Calculated properties

crystal & symmetry & case & theory & remark & result \\
\hline
H-terminated Si(100)-(2×1) (one H per dimer atom) & - & band of the Si-H stretch of SiH bonded to three Si (5 modes per cell) at the reacting site before the step Si-H* + Ir(acac)3 → Si-Ir(acac)2* + Hacac, 1.2 nm² per periodic cell & r2SCAN+rVV10 & - & intensity-weighted mean harmonic frequency 2157 cm-1; anharmonic vibrational frequency in the Morse approximation 2076 cm-1; vibrational wavenumber in the harmonic approximation with hydrogen exchanged for deuterium 1551 cm-1 \\
Si3H8 adsorbed on Ni/Si-terminated NiSi(111) precovered with 1.9 acac per nm² & - & 1.54 nm² cell, acac: acetylacetonate & rev-vdW-DF2 & an adsorbed state may be short-lived & longest silicon-hydrogen bond length in the adsorbate 1.50 angstrom; maximum Si-Si bond length within the adsorbate 2.35 angstrom \\
elementary step HCHO* → CH$_{2}$* + O* on CH$_{2}$CHCH$_{2}$-covered Ir(111) with 2.9 preadsorbed CH$_{2}$CHCH$_{2}$ per nm² & - & slab cell with a surface area of 1.03 nm² & harmonic transition-state theory on r2SCAN+rVV10//rev-vdW-DF2 & the same calculation in rev-vdW-DF2 missed its lab check on clean surfaces' barriers & log10 k$_{fwd}$ (s⁻¹) at 200 °C 1.9; log10 k$_{fwd}$ (s⁻¹) at 300 °C 3.8; log10 k$_{fwd}$ (s⁻¹) at 400 °C 5.2; log10(k$_{rev}$/s⁻¹) at 300 °C, per site at unit coverages 0.7 \\
wurtzite AlN & P6$_{3}$mc & substitutional B on the Al site (B$_{\mathrm{Al}}$) & DD-RSH-CAM & - & zero-phonon transition energy for electron capture by the q = +1 defect 5.03 eV; structural relaxation energy after a defect of charge +1 captures an electron 1.42 eV; average vibrational quantum for electron capture by a centre of charge +1 62 meV; lower bound on the electron–phonon coupling strength (Huang–Rhys S) for electron capture at defect charge +1 22.8; classical electron capture barrier ΔE$_{b}$ (initial charge +1) 2.29 eV; E$_{em}$ (radiative e⁻ capture, initial charge +1) 3.61 eV \\
low quartz (SiO$_{2}$) & - & Zr–Cu defect pair (Zr$_{\mathrm{Si}}$–Cu$_{\mathrm{i}}$), charge 0, spin 1/2, about C1 symmetry, nucleus: O with 1 Si at 1.59 Å and 1 Zr at 1.99 Å, 2.69 Å from the atom with the most spin & PBEsol on HSE06 geometries & this charge is never the stable one & ¹⁷O isotropic hyperfine coupling constant -24.7 MHz; ¹⁷O dipolar hyperfine coupling T (A∥ = a$_{iso}$ + 2T) -12.6 MHz; eQV_zz/h at the ¹⁷O nucleus -2.40 MHz; spin density integrated over the atom's Voronoi cell 0.095 electrons \\
gaseous SiPhCl2 & - & name: dichloro(phenyl)silicon & binary-encounter-Bethe (BEB) theory on G0W0 levels//ωB97X-D3(BJ) & not checked against measurements & electron energy at the peak of the ionisation cross section 69 eV \\
hexagonal La$_{2}$O$_{3}$ & P$\bar{3}$m1 & substitutional Pt on the La site (Pt$_{\mathrm{La}}$), each chemical potential set to the energy per atom of the pure element & rev-vdW-DF2 with HSE06 band edges & not checked against measurements & defect formation energy E^f for a mid-gap Fermi level 7.74 eV; stable charge state q at midgap E$_{F}$ -1 e \\
amorphous In-Zn-O with In:Zn = 1:1 & - & O atom (bonded to 1 In and 4 Zn; 3.49 Å from the defect) at interstitial H (charge -1; as H on metal; nearest metals Zn at 1.6 Å, Zn at 1.7 Å, In at 3.3 Å, Zn at 3.5 Å and In at 3.6 Å) & r2SCAN meta-GGA & not checked against measurements; a learned potential made the glass; usually not the lowest form at this charge; without the cell's charged background, about 0.2 eV higher per unit of positive charge; with the core hole its sign may differ & ΔE$_{B}$(O 1s, initial state) with respect to the pristine-film O average 0.00 eV; ΔE$_{B}$(O 1s, initial state) with respect to the same site in the defect-free cell 0.21 eV \\
wurtzite GaN & P6$_{3}$mc & B–vacancy defect pair (B$_{\mathrm{Ga}}$–V$_{\mathrm{N}}$), N↑ − N↓ equivalent to 0 μB at q = +3 and 1 μB at q = +2 & r2SCAN meta-GGA & one charge is never the lowest (negative U); such values missed their lab check & reorganisation energy λ for q = +3, starting at the q = +2 equilibrium geometry 0.88 eV; Huang–Rhys factor in charge state +3, starting from the geometry of charge state +2 40; effective phonon energy at charge +3, +3/+2 configuration coordinate 19 meV; reorganisation energy λ for q = +2, starting at the q = +3 equilibrium geometry 0.98 eV; Huang–Rhys factor in charge state +2, starting from the geometry of charge state +3 42; effective phonon energy at charge +2, +3/+2 configuration coordinate 21 meV \\
fluorinated ($\bar{1}$11) facet of m-HfO$_{2}$ carrying 18.3 F per nm² & - & recoil ejection of HfF from the surface, kick 25° from the outward normal at a random open azimuth to the group HfF as a whole, which has 3 Hf-O and 4 Hf-F bonds to the surface and whose Hf lies 1.78 Å below the highest atom, 1.31 nm² cell at 0 K & r2SCAN molecular dynamics & not checked against measurements & estimated kinetic energy of outward center-of-mass motion of escaped HfF$_{4}$ for a recoil of 13.72 eV 0.10 eV; estimated kinetic energy of outward center-of-mass motion of escaped HfF$_{4}$ for a recoil of 18.42 eV 1.80 eV; estimated kinetic energy of outward center-of-mass motion of escaped HfF$_{4}$ for a recoil of 20.37 eV 2.29 eV; estimated kinetic energy of outward center-of-mass motion of escaped HfF$_{3}$ for a recoil of 25.85 eV 3.58 eV; estimated kinetic energy of outward center-of-mass motion of escaped HfF$_{3}$ for a recoil of 31.65 eV 6.86 eV \\
Ni$_{2}$Si & Pnma & interstitial S atom (S$_{\mathrm{i}}$), H$_{2}$S/H$_{2}$ atmosphere at 1 bar per gas, in the absence of compound formation & PBEsol on rescaled r2SCAN geometries & not checked against measurements; the small cell strains the interstitial, raising its energy & log₁₀ solubility of S (S/host atomic ratio) at 100 °C -61.4; log₁₀ solubility of S (S/host atomic ratio) at 400 °C -35.3; log₁₀ solubility of S (S/host atomic ratio) at 800 °C -23.0 \\
RuAl & Pm-3m & randomly placed W atoms on Al sites, 11.8 per 100 lattice sites, or 24% of the Al sites & GGA-PBEsol & - & minimum W–W nearest-neighbor distance 3.01 angstrom; minimum W–Al nearest-neighbor distance 2.86 angstrom; minimum W–Ru nearest-neighbor distance 2.47 angstrom; minimum Al–Al nearest-neighbor distance 2.89 angstrom; minimum Al–Ru nearest-neighbor distance 2.53 angstrom; minimum Ru–Ru nearest-neighbor distance 2.94 angstrom \\